{"formula": "wurtzite AlN", "sg": "P63mc", "case": "Si on Al's site next to a vacancy of N, charge +1, spin 1/2, about Cs symmetry, nucleus: Al with 4 N at 1.87 to 1.92 Å, 3.09 Å from the atom with the most spin, mean of 2 alike", "xc": "HSE06", "remark": "the isotropic part lacks core polarization", "principal ²⁷Al hyperfine coupling of smallest magnitude [MHz]": 10.8, "intermediate-magnitude principal component of A(²⁷Al) [MHz]": 10.9, "largest-magnitude principal component of A(²⁷Al) [MHz]": 14.3}